Computed values

compound  space group  system  theory  remark  result
As on Si's site near the interface of pseudomorphic Si0.75Ge0.25 on Si(001)  -  2.0 Å into the Si from interface 1, at a site bonded to 4 Si  HISS  one site in one model; shallow levels aren't counted  stable charge across the gap of Si0.75Ge0.25 1 e
an O vacancy near the interface of amorphous La2O3 on amorphous SiO2  -  1.5 Å into the amorphous La2O3 from interface 2, at a site bonded to 4 La, Fermi level at the VBM of amorphous La2O3, against O2 molecules  HSE06  one site in one model; the defect moves or rebonds away from this site; not converged with the cell's size; not checked against measurements  formation energy (charge -1) 10.06 eV
MoSi2  I4/mmm  free-standing 0.59 nm thick (101) film, 6 atomic layers, both faces Si-terminated and cut 0.99 Å above the next Mo layer, with 7.4 N atoms/nm² adsorbed in an ordered layer on the top face  r2SCAN  this method missed its lab check on elements' work functions; partly reconstructed from the ideal cut; magnetic here, unlike the bulk, perhaps spuriously  work function (mean of the top and bottom faces) 4.85 eV
Mo GB diffusion in fcc Ir (along the Σ3(111)[1-10] STGB)  -  -  RPBE  the same calculation in r2SCAN missed its lab check  activation energy including any defect formation (along [1-10]) 3.65 eV; activation energy including any defect formation (along [11-2]) 3.65 eV; activation energy in the easiest direction minus the bulk's -0.73 eV; activation energy in the easiest direction minus the bulk's, plus the segregation energy -0.80 eV
reaction Hf(CH3O)(MeCp)2(CH3)* + H* → Hf(MeCp)2(CH3)* + CH3OH* on Si-terminated HfSi(210) (axes b < c < a)  -  -  rev-vdW-DF2  this method missed its lab check  activation barrier from the separately adsorbed reactants 1.69 eV
In-Ga-Zn oxide (amorphous, 4:1:1 metal atomic ratio)  -  H atom (neighbours In at 1.94 Å (which has 5 O), In at 2.01 Å (5 O); nearest O at 2.73 and 2.77 Å) at an O vacancy holding one H (charge +1; as H on metal; the missing O was bonded to 4 In; nearest metals In at 2.1 Å, In at 2.3 Å, In at 2.5 Å, In at 2.6 Å and Ga at 3.3 Å)  r2SCAN  such values missed their lab check, which had only other elements; a learned potential made the glass  quadrupole coupling C_Q of ²H -0.027 MHz; field-gradient asymmetry η 0.69
InGaZnO4  P2/m, #10  indium-site hafnium paired with a zinc-on-gallium antisite defect, Ga and Zn ordered in rows, charge +1, spin 1/2, on the In site with 6 O at a mean 2.19 Å, about Cs symmetry, nucleus: Ga with 5 O at 1.88 to 1.99 Å, 1.94 Å from the atom with the most spin  r2SCAN on HSE06 geometries  the isotropic part lacks core polarization; in a test radical the isotropic part was over 25% off the all-electron value  isotropic ⁶⁹Ga hyperfine coupling a -63.4 MHz; axial ⁶⁹Ga hyperfine coupling b (A∥ = a + 2b) 0.98 MHz
ordered Hf0.5Zr0.5O2  Pc, #7  hafnium-site titanium, net magnetization 1 μB (q = -1), 2 μB (q = -2)  r2SCAN  from an extrapolated curve; such barriers missed their lab check, and real ones can be far lower  Marcus capture barrier (electron capture at charge -1) 0.07 eV
BN  F-43m  Co on B's site, neutral, 2 unpaired electrons  r2SCAN + T-matrix and Boltzmann transport  this method missed its lab check; leaves out scattering by the defect's spin or reorientation; rough, as it's largely extrapolated to long waves; rough, as its electronic state depends on the k-points; the force constants are rough  lattice thermal conductivity at 300 K (1e21 defects/cm³) 88.2 W/(m K)
Sb adatom at a close-packed Ni(100) step  -  -  r2SCAN+rVV10  -  energy at the step's foot relative to the terrace -0.245 eV
V2N  P-31m, #162  iridium diffusing by the vacancy mechanism, occupying the V lattice site, associated with a missing V atom  optB86b-vdW on r2SCAN geometries  not checked against measurements  solute-vacancy binding energy (positive if they attract) 0.51 eV
gas-phase reaction Ti(NiPr2)(OMe)3 → Ti(OMe)3 + NiPr2  -  -  a collision-limit estimate on PBE0-D3(BJ)  not checked against measurements  log10 of an upper bound on the high-pressure rate constant in s⁻¹ (200 °C) -10.2; log10 of an upper bound on the high-pressure rate constant in s⁻¹ (300 °C) -4.7; log10 of an upper bound on the high-pressure rate constant in s⁻¹ (400 °C) -1.0